DFT results

When the (010) face of K2PdF3Br (space group No. 38) (film thickness 14.8 Å) is calculated with GAM (remark: doubtful: it includes the strain energy of another functional's geometry), the surface energy σ is 0.38 J/m^2.
We ran hybrid DFT (HSE06) on the (010) face of VAu (space group No. 11) (film thickness 6.9 Å) (remark: doubtful: it includes the strain energy of another functional's geometry) and found that its surface energy σ is 1.31 J/m^2.
When the (001) face of ordered PbS0.75Se0.25 (space group No. 59) (film thickness 16.8 Å) is calculated with PET-OMat-S (machine-learned potential), the surface energy σ is 0.27 J/m^2.
When the (10-10) face of RuIr2Co2 (space group No. 164) (film thickness 4.6 Å) is calculated with SevenNet-l3i5 (machine-learned potential), the surface energy σ is 2.46 J/m^2.
When the (110) face of Ta3Nb4 (space group No. 139) (film thickness 11.6 Å) is calculated with DFT (r2SCAN), the surface energy σ is 2.37 J/m^2.
When the (0001) face of IrCo2Al4 (space group No. 166) (film thickness 19.4 Å) is calculated with rev-vdW-DF2 (remark: doubtful: it includes the strain energy of another functional's geometry), the surface energy σ is 1.95 J/m^2.
We ran DFT (r2SCAN) on the (100) surface of YPdAuAg (space group I-4m2) (6.2 Å film) and found that its surface energy σ is 1.19 J/m^2.
We ran DFT (r2SCAN) on the (110) face of PdTl2F6 (space group No. 225) (film thickness 9.0 Å) and found that its surface energy σ is 0.15 J/m^2.
When the (010) surface of Ti5In (space group Cmmm) (12.5 Å film) is calculated with HSE12s (remark: doubtful: it includes the strain energy of another functional's geometry), the surface energy σ is 2.32 J/m^2.
We ran r²SCAN+SOC on the (100) surface of WPt3 (space group Pmmn) (4.5 Å film) and found that its surface energy σ is 1.91 J/m^2.
We ran N12 on the (11-20) face of WTiSi2C4 (space group No. 156) (film thickness 6.3 Å) (remark: doubtful: it includes the strain energy of another functional's geometry) and found that its surface energy σ is 2.06 J/m^2.
We ran r²SCAN+rVV10 on the (110) surface of Cr2Al3 (space group P4132) (9.1 Å film) and found that its surface energy σ is 2.57 J/m^2.